wurtzite GaN with Mg on 12.5% of the cation sites and Zr on 12.5% of the cation sites, stress-free, one quasi-random Ga36Mg6Zr6N48 cell | r²SCAN+rVV10 (remark: not checked against measurements) | static permittivity perpendicular to c (at fixed strain): 10.40 | static permittivity along c (at fixed strain): 13.19
organosilicate glass (SiCOH) with one methyl group to each Si (modelled as Si22C22O33H66), reaction Si-CH3 + H2O → Si-OH + CH4 of one molecule with one Si-CH3 bond, lowest found in a search over such bonds | r²SCAN+rVV10 (remark: barely checked against measurements; the glass is a bond-switching model; probably about 0.2 eV too low, to judge by coupled cluster on molecules) | transition-state energy (relative to the free gas and the empty glass): 1.48 eV
the reaction BH3* + Cl* → BH2* + HCl* on Mo(321) | harmonic transition-state theory on optB88-vdW//rev-vdW-DF2 (remark: the same calculation in rev-vdW-DF2 missed its lab check on barriers; the barrier may be too low, as DFT didn't follow the whole path) | log10 of the forward rate constant in s⁻¹ (200 °C, per site at unit coverages): -15.7 | log10 of the forward rate constant in s⁻¹ (300 °C, per site at unit coverages): -10.3 | log10 of the forward rate constant in s⁻¹ (400 °C, per site at unit coverages): -6.5 | log10 of the backward rate constant in s⁻¹ (300 °C, per site at unit coverages): 7.6
gas-phase electron-impact dissociative ionization SeOCl2 + e⁻ → Cl⁺ + SeOCl + 2e⁻ | r²SCAN-D4//ωB97X-D3(BJ) (remark: not checked against measurements) | thermochemical threshold energy at 0 K: 15.30 eV
reaction [Cu(H2O)6]²⁺ + C4H4O6²⁻ ⇌ [Cu(C4H4O6)(H2O)3] + 3 H2O in aqueous solution, ligand, in any protonation state: L-tartrate | PBE0-D3(BJ)/SMD//B3LYP-D4 with no outer waters (remark: the same calculation in ωB97M-V/SMD missed its lab check; the method's mean absolute error on like measurements is 8.8 log units) | log10 of the binding constant at 25 °C: 13.8
Rh in No. 225, [111] tensile deformation with full transverse and shear relaxation | r2SCAN meta-GGA (remark: run without spin, though a magnetic state lies lower at the highest stress; past the first instability in r2SCAN) | volume change (at 25% tensile strain): 17.0 %
cubic GaP, Zn at the Ga position, charge state -1, free-carrier scattering neglected, defect concentration 1 × 10²⁰ cm⁻³ | r²SCAN + T-matrix and Boltzmann transport (remark: this method missed its lab check on dopants that give free carriers) | mean phonon-defect scattering rate from the mass change alone (0.5 THz): 3.6e-05 ns⁻¹ | mean phonon-defect scattering rate from the mass change alone (1 THz): 0.00064 ns⁻¹ | mean phonon-defect scattering rate from the mass change alone (1.5 THz): 0.0040 ns⁻¹ | mean phonon-defect scattering rate from the mass change alone (2 THz): 0.019 ns⁻¹ | mean phonon-defect scattering rate from the mass change alone (3 THz): 0.32 ns⁻¹
neutral Mg atom interacting with a neutral Fe atom in vacuum, b = 0 trajectory on the lowest electronic state found, as a function of relative translational energy | scalar-relativistic MP2 (remark: not checked against measurements) | distance of closest approach (at 3000 eV): 0.2807 Å
polar orthorhombic (Pca21) Hf0.5Zr0.5O2 with Ge on 6.25% of the cation sites, epitaxially strained to the (111) plane of the polar phase at -2% biaxial strain, in its own lowest-energy orientation, single Hf15Zr15Ge2O64 SQS | DFT (PBEsol) (remark: not checked against measurements) | shortest edge of the pseudocubic cell: 4.976 Å | middle edge of the pseudocubic cell: 5.012 Å | longest edge of the pseudocubic cell: 5.228 Å
amorphous Si3N4 surface with 4.3 NH2 nm⁻² and 4.3 NH nm⁻², bis(diethylamino)silane adsorbed, surface cell area 2.33 nm², p = 10 Pa | transition-state theory on optB88-vdW//r²SCAN+rVV10 (remark: not checked against measurements; one patch of a glass that a learned potential made; the slab has a lower form) | log10 of the equilibrium fractional coverage by the intact molecule, ignoring reactions (250 °C): -4.9
*Al(CH3)Br → *AlBr + *CH3 on the Al-terminated (110) facet of Al3Ti | RPBE//rev-vdW-DF2 | activation barrier from the adsorbed reactant: 0.46 eV
dissociative ionization of gaseous BCl2(O2CH) by electron impact to give BCl2, rearranged O2CH⁺ and 2 outgoing electrons | PBE0-D3(BJ)//ωB97X-D3(BJ) (remark: not checked against measurements) | thermochemical threshold energy at 0 K: 13.00 eV